Simulation summary

compound  space group  case  method  remark  γ_surf [J/m^2]
Ni7PdSi8(010) surface  P-1  non-spin-polarized  DFT-r2SCAN  -  1.81
Cr5B3(110) surface  I4/mcm  non-spin-polarized  DFT-r2SCAN  -  3.88
Hg5Cd12SnSe6S12(101) surface  Cm  -  r2SCAN+rVV10  -  0.42
bismuth tantalate(010) surface  Pnna  -  DFT-r2SCAN  -  0.73
FeCoNiGa(110) surface  F-43m  -  DFT-r2SCAN  -  1.93
K2(NO2)(NO3)  P2_1/m  (101) surface  DFT-r2SCAN  -  0.18
SrCaAlTaO6(11-20) surface  R3  -  DFT-r2SCAN  -  1.63
silicon ditelluride(100) surface  Ibam  -  r2SCAN+rVV10  -  0.16
Ni8Al2P(001) surface  I4/mmm  non-spin-polarized  DFT-r2SCAN  -  2.15
BaAl2C2(001) surface  I4/mmm  -  DFT-r2SCAN  -  0.83
Pt3CuAg5  Cmcm  (041) surface  r2SCAN+rVV10  -  1.55
PbSiC2(11-20) surface  P3m1  -  DFT-r2SCAN  -  1.05
Mg3SeS2(130) surface  Immm  -  r2SCAN+rVV10  -  0.58
HgIn2TiS6(001) surface  I4_1/amd  -  r2SCAN+rVV10  -  0.34
Sr2Al2S5(010) surface  C2/c  -  DFT-r2SCAN  -  0.41
Zr3Ti2Si3  Pnma  (210) surface  DFT-r2SCAN  -  2.02
HfTa3Si2(111) surface  Fmm2  -  DFT-r2SCAN  -  2.61
Ti3VO6(01-18) surface  R-3  -  DFT-r2SCAN  -  1.49
K2Sn2O3(201) surface  I2_13  -  DFT-r2SCAN  -  0.59
Zr4W5Mo3(11-26) surface  R-3m  -  DFT-r2SCAN  -  2.96
Li3Hf2ZrIr3Si3(11-20) surface  P3m1  -  DFT-r2SCAN  -  1.83
KZn8GaAl10S24(010) surface  P1  -  DFT-r2SCAN  may be polar  0.65
BiAuSe2(101) surface  P2/m  -  r2SCAN+rVV10  perhaps lowered by a distortion  0.32
NaMo3O2N2(20-1) surface  P2_1/m  -  DFT-PBEsol  perhaps lowered by a distortion  2.03
Mg3Mo4N8  P63/mmc  (10-13) surface  DFT-r2SCAN  -  2.20
D03 Cu3Al(211) surface  -  -  DFT-r2SCAN  -  1.65
Bi3Mn2SbS8(31-1) surface  Cm  -  r2SCAN+rVV10  -  0.51
β-sodium gallate(011) surface  -  -  DFT-r2SCAN  -  1.25
Hf2ZnN(150) surface  Cmcm  -  DFT-r2SCAN  -  1.77
TlBa2NbO6(331) surface  Fm-3m  -  DFT-r2SCAN  may be polar  1.05
germanium arsenide(001) surface  C2/m  -  DFT-r2SCAN  -  0.03
Li6TlSn8Br24(110) surface  C2  -  DFT-r2SCAN  perhaps lowered by a distortion  0.12